DFT results

Task: estimate the r²SCAN result for CuLiO₂Se₂U₂ in No. 115.
Answer: volume per atom 17.3 Å3/atom

Q: What does r²SCAN give for intermetallic ZrCu₂Zn in No. 225 (remark: metallic, and in good metals electrons carry most of the heat)?
A: The electronic thermal conductivity κe at 300 K estimated using the Wiedemann-Franz law is 36 W/(m K), the ratio of bulk modulus to shear modulus is 2.77, the speed of longitudinal sound waves is 5.02 km/s, the transverse sound velocity is 2.48 km/s, the average elastic wave velocity vm is 2.78 km/s, the T_Debye is 339 K and the minimum lattice thermal conductivity κ_min is 0.93 W/(m K).

Q: What does r2SCAN+U shifted to the HSE06 gap give for bismuth iron titanium oxide (Bi₇Fe₃Ti₃O₂₁) in No. 8?
A: The lowest photon energy with direct absorption coefficient α_dir ≥ 1 μm⁻¹ is 3.85 eV, the calculated absorption threshold measured from the band-gap energy is 0.50 eV, the lowest photon energy with direct absorption coefficient α_dir ≥ 10 μm⁻¹ is 4.34 eV, the direct contribution to the absorption coefficient at 589 nm is 0.00 per μm and the limiting efficiency of a 0.5-micrometre-thick solar cell based on the direct absorption spectrum is 0.3 %.

Q: What does r²SCAN give for Y2Ga3Sn3 in Pmmm?
A: The mean net atomic charge of Y from Bader analysis is 1.55 e, the mean net atomic charge of Ga from Bader analysis is -0.48 e and the mean net atomic charge of Sn from Bader analysis is -0.55 e.